Simulation summary

Compound & Case & Method & Remark & Thermochemical reaction threshold ΔE(0 K) [eV] \\
\hline
gas-phase electron-impact dissociative ionization e + WO2(NH2) → WO(NH2)⁺ + O + 2e & - & PBE0-D3(BJ)//ωB97X-D3(BJ) & not checked against measurements; a ground state's spin is unsure & 14.99 \\
the gas-phase dissociative electron attachment e⁻ + SiMe(OMe)3 → Si(OMe)3 + CH3⁻ & - & B2GP-PLYP-D3(BJ)//ωB97X-D3(BJ) & not checked against measurements & 4.10 \\
gas-phase ion-pair formation e⁻ + SnMe3(SiH3) → SnMe3⁺ + SiH3⁻ + e⁻ & - & ωB97M-V//ωB97X-D3(BJ) & not checked against measurements & 7.74 \\
the gas-phase ion-pair formation e⁻ + TaF(OH) → Ta(OH)⁺ + F⁻ + e⁻ & - & PBE0-D3(BJ)//ωB97X-D3(BJ) & not checked against measurements; a ground state's spin is unsure & 10.21 \\
fragmentation of a free NiO molecule into Ni⁺ + O⁻ by inelastic electron scattering & - & r2SCAN-D4//ωB97X-D3(BJ) & not checked against measurements; the double hybrid and the other functionals disagree & 11.08 \\
gas-phase ion-pair formation e⁻ + RhCp(OH2) → Rh(OH2)⁺ + Cp⁻ + e⁻ & - & r2SCAN-D4//ωB97X-D3(BJ) & not checked against measurements; a structure keeps a stray imaginary mode & 8.21 \\
YH(OH)⁻ + H dissociation channel of electron attachment to an isolated YH2(OH) molecule & - & B2GP-PLYP-D3(BJ)//ωB97X-D3(BJ) & not checked against measurements & 2.14 \\
the gas-phase dissociative electron attachment e⁻ + Co(O)H → CoH + O⁻ & - & r2SCAN-D4//ωB97X-D3(BJ) & not checked against measurements & 2.93 \\
gas-phase dissociative ionization e⁻ + NMe2Pr → nPr + NMe2⁺ + 2 e⁻ & parent molecule: N,N-dimethylpropylamine & B2GP-PLYP-D3(BJ)//ωB97X-D3(BJ) & this method's mean absolute error is over its lab check's limit; a ground state's spin is unsure; the ion is taken intact, though it has a lower isomer & 12.01 \\
gas-phase dissociative electron attachment e⁻ + HfCpCl3 → HfCpCl2 + Cl⁻ & - & ωB97M-V//ωB97X-D3(BJ) & not checked against measurements & 1.47 \\
gas-phase dissociative ionization e⁻ + SiMeI3 → SiI3⁺ + CH3 + 2 e⁻ & - & r2SCAN-D4//ωB97X-D3(BJ) & not checked against measurements & 10.59 \\
gas-phase reaction of a free electron with CF3CH=CHF to produce the negative ion CF3CHCH⁻ and one F atom & parent molecule: (E)-1,3,3,3-tetrafluoropropene & B2GP-PLYP-D3(BJ)//ωB97X-D3(BJ) & not checked against measurements & 3.72 \\
RuO⁻ + Br dissociation channel of electron attachment to an isolated RuOBr molecule & - & B2GP-PLYP-D3(BJ)//ωB97X-D3(BJ) & not checked against measurements; a ground state's spin is unsure; spin-contaminated & 1.93 \\
the gas-phase dissociative electron attachment e⁻ + EtPO3H2 → CH3CH2PO2OH⁻ + H & parent molecule: ethylphosphonic acid & B2GP-PLYP-D3(BJ)//ωB97X-D3(BJ) & not checked against measurements & 0.78 \\
gas-phase dissociative electron attachment e⁻ + SiMe(NHMe) → SiMe⁻ + NHMe & - & r2SCAN-D4//ωB97X-D3(BJ) & not checked against measurements & 3.08 \\
gas-phase dissociative electron attachment e⁻ + ZrCl3(NHtBu) → ZrCl3⁻ + NHtBu & - & PBE0-D3(BJ)//ωB97X-D3(BJ) & not checked against measurements; a ground state's spin is unsure & 2.79 \\
the gas-phase dissociative ionization e⁻ + WOF4 → WOF3 + F⁺ + 2 e⁻ & - & CCSD(T)//ωB97X-D3(BJ) & not checked against measurements & 22.87 \\
gas-phase dissociative ionization e⁻ + IrCp(CO)(N2) → Ir(CO)(N2)⁺ + Cp + 2 e⁻ & - & B2GP-PLYP-D3(BJ)//ωB97X-D3(BJ) & not checked against measurements & 12.20 \\
dissociative ionization of gaseous NH2Cl into NH2 + Cl⁺ + 2 e⁻ by electron impact & - & ωB97M-V//ωB97X-D3(BJ) & not checked against measurements & 15.60 \\
gas-phase dissociative ionization e⁻ + ZrMeF → ZrMe⁺ + F + 2 e⁻ & - & r2SCAN-D4//ωB97X-D3(BJ) & not checked against measurements; a ground state's spin is unsure & 12.95 \\
gas-phase dissociative ionization e⁻ + AsH(iPr) → AsH + iPr⁺ + 2 e⁻ & - & r2SCAN-D4//ωB97X-D3(BJ) & not checked against measurements & 9.54 \\
the gas-phase dissociative ionization e⁻ + TaFCl3 → TaFCl2⁺ + Cl + 2 e⁻ & - & r2SCAN-D4//ωB97X-D3(BJ) & not checked against measurements & 12.05 \\
gas-phase dissociative ionization e⁻ + MoCp2(NH2)2 → MoCp(NH2)2⁺ + Cp + 2 e⁻ & - & ωB97M-V//ωB97X-D3(BJ) & not checked against measurements; a ground state's spin is unsure & 8.31 \\
gas-phase DEA channel Fe(CO)4(PH3) + e⁻ → Fe(CO)4⁻ + PH3 & - & r2SCAN-D4//ωB97X-D3(BJ) & not checked against measurements; the double hybrid and the other functionals disagree & -1.05 \\
gas-phase dissociative electron attachment e⁻ + Si(OMe)3 → Si(OMe)2 + OCH3⁻ & - & PBE0-D3(BJ)//ωB97X-D3(BJ) & not checked against measurements & 1.39 \\
I⁻ formation from gaseous GaOI by electron-induced ion-pair dissociation, leaving GaO⁺ & - & PBE0-D3(BJ)//ωB97X-D3(BJ) & not checked against measurements & 9.35 \\
dissociation of an isolated MoF3Cl3 molecule into MoF3Cl2 and Cl⁻ upon capture of a free electron & - & B2GP-PLYP-D3(BJ)//ωB97X-D3(BJ) & not checked against measurements & -1.68 \\
gas-phase dissociative electron attachment e⁻ + MoCp(CO)2 → Mo(CO)2⁻ + Cp & - & B2GP-PLYP-D3(BJ)//ωB97X-D3(BJ) & not checked against measurements & 3.27 \\
dissociation of an isolated MoO2Br2 molecule into MoOBr2 and O⁻ upon capture of a free electron & - & ωB97M-V//ωB97X-D3(BJ) & not checked against measurements; unsure, as CCSD(T) disagrees & 4.24 \\
gas-phase electron-impact dissociative ionization e + SiF3O → SiOF2⁺ + F + 2e & - & CCSD(T)//ωB97X-D3(BJ) & not checked against measurements & 15.86 \\
IrF⁺ + NH2⁻ channel in the electron-impact ion-pair dissociation of gas-phase IrF(NH2) & - & B2GP-PLYP-D3(BJ)//ωB97X-D3(BJ) & not checked against measurements; a ground state's spin is unsure; spin-contaminated & 12.52 \\
electron-impact production of S⁺ from gaseous TiS with neutral Ti and 2 free electrons in the final state & - & r2SCAN-D4//ωB97X-D3(BJ) & not checked against measurements; a ground state's spin is unsure & 15.91 \\